DFT results

| crystal | space group | system | measured | functional | calculated band gap E_g [eV] |
|---|---|---|---|---|---|
| Bi₂Lu₃La₃O₆ | Cm, no. 8 | - | - | r2SCAN+D3(BJ)-ATM | 0.40 |
| CdAgLaSb₂ | P3m1, no. 156 | at 4 GPa | - | DD-RSH-CAM | 0.26 |
| KCsSe | F4̄3m, no. 216 | - | - | HSE06 | 2.68 |
| InGaAl2N4 | Amm2 | -1.5% biaxial strain in the (001) plane | - | LAK | 2.52 |
| MgSr₅O₆ | C2/m, no. 12 | +2% biaxial strain in the (100) plane | - | HSE06 | 4.81 |
| HfNb3N4 | Pmmm | - | - | PBEsol | 0.00 |
| ullmannite-type BiIrTe | - | - | - | DSH | 0.86 |
| In₂YCsBr₆ | R3, no. 146 | - | - | r2SCAN+SOC | 3.31 |
| CdLiKS₂ | P3m1, no. 156 | - | - | HSE06 | 2.56 |
| Bi₂PdCaO₆ | R3, no. 146 | - | - | HISS | 2.96 |
| Ga₂Se₃ | Imm2, no. 44 | on the lattice of Ga2S3 | unstrained Ga2Se3 (β, Cc): band gap 1.98 eV (300 K, indirect, optical absorption) | HSE03 | 1.65 |
| tetragonal TiPbO₃ | P4mm, no. 99 | +2% biaxial strain in the (110) plane, other dimensions held | - | HSE06 | 3.13 |
| CaF2-type CoSi₂ | - | - | - | HSE06 | 0.00 |
| AlZn₂SrGe | Fmm2, no. 42 | - | - | HSE06 | 0.00 |
| Ba2AuN | R3m | - | - | optB86b-vdW | 0.81 |
| Ta4CoSi | I422 | -1.6% uniaxial strain along [110] | - | r2SCAN | 0.00 |